Simulation summary

crystal; symmetry; system; functional; remark; result
ordered SnSe0.25S1.75; R3m; -; PBEsol; doubtful; hole effective mass (harmonic mean over directions) 0.990 mₑ
HfZrSiGeO8; I-4; -; PBE; doubtful; hole effective mass (harmonic mean over directions) 1.494 mₑ
YSc3In4O12; R3; -; PBE; doubtful; hole effective mass (harmonic mean over directions) 2.018 mₑ
ordered AlP0.75As0.25; Cm; -; PBE+D3(BJ); -; hole effective mass (harmonic mean over directions) 0.323 mₑ
Cu4InGaAl2O8; P2/m; -; revPBE; doubtful; hole effective mass (harmonic mean over directions) 3.607 mₑ
ZrSn2S6; C2/m; sheet, 2 layers; LDA; -; hole effective mass (harmonic mean over directions) 0.310 mₑ
Bi2Sb2Se3Te3; Pm; -; PBEsol+D3(BJ); doubtful: the gap is so narrow that the bands may be inverted; hole effective mass (harmonic mean over directions) 0.142 mₑ
Ba2Sr2HfZr3O12; P4mm; -; PBE; doubtful; hole effective mass (harmonic mean over directions) 1.230 mₑ
Rb12IClBr10; C2/m; -; r2SCAN; doubtful; hole effective mass (harmonic mean over directions) 1.325 mₑ
Cu2GaBSe4; I-4; -; LDA; -; hole effective mass (harmonic mean over directions) 0.326 mₑ
SnPb2CdZnSe5; Cm; -; AM05; -; hole effective mass (harmonic mean over directions) 0.334 mₑ
ordered WSe1.5Te0.5; C2/m; -; r2SCAN+D3(BJ); -; hole effective mass (harmonic mean over directions) 0.953 mₑ
ScInAl2O6; Cm; -; AM05; doubtful; hole effective mass (harmonic mean over directions) 2.977 mₑ
PbF4; I4/mmm; freestanding sheet, 3 monolayers; LDA; doubtful; hole effective mass (harmonic mean over directions) 8.890 mₑ
BaSrTiSnO6; Pmmm; -; r2SCAN; -; hole effective mass (harmonic mean over directions) 1.197 mₑ
SnGe4STe4; R3m; -; SCAN; -; hole effective mass (harmonic mean over directions) 0.213 mₑ
Mg2TiGeO6; R3; -; PBE; -; "hole effective mass (harmonic mean over directions) 1.643 mₑ; mixing enthalpy with respect to R-3 MgTiO3 and R-3 MgGeO3 25.09 meV/atom; max. Γ phonon freq. (computed cell) 680.9 1/cm"
ZnIn2Te2Se2; Fmm2; -; PBE+D3(BJ); -; "hole effective mass (harmonic mean over directions) 0.151 mₑ; mixing enthalpy with respect to I-42m ZnIn2Se4 and I-42m ZnIn2Te4 12.04 meV/atom"
Mg2CdZnO4; P3m1; -; PBEsol; -; "hole effective mass (harmonic mean over directions) 1.063 mₑ; Voigt–Reuss–Hill shear modulus 34.41 GPa; modulus of elasticity (Hill average) 94.10 GPa; elastic constant C11 163.9 GPa; elastic constant C12 93.54 GPa"
Cu3TaSe2S2; Cmm2; -; PBEsol; -; "hole effective mass (harmonic mean over directions) 0.611 mₑ; mixing enthalpy with respect to P-43m Cu3TaS4 and P-43m Cu3TaSe4 -3.727 meV/atom"
WMoSSe3; Cm; freestanding sheet, 1-layer; optB88-vdW; doubtful; hole effective mass (harmonic mean over directions) 0.566 mₑ
Sn4TeS3Se4; P3m1; sheet, 2 layers; PBE+D3(BJ); -; hole effective mass (harmonic mean over directions) 0.397 mₑ
K3SbSe4; R3c; -; r2SCAN; -; hole effective mass (harmonic mean over directions) 1.313 mₑ
MgCd2Zn3O6; P31m; -; PBE; -; "hole effective mass (harmonic mean over directions) 0.437 mₑ; Voigt–Reuss–Hill shear modulus 32.07 GPa; modulus of elasticity (Hill average) 87.74 GPa; max. Γ phonon freq. (computed cell) 545.6 1/cm; mixing enthalpy with respect to P3m1 CdZnO2 and P3m1 MgZnO2 -6.663 meV/atom; ν (Hill average) 0.368"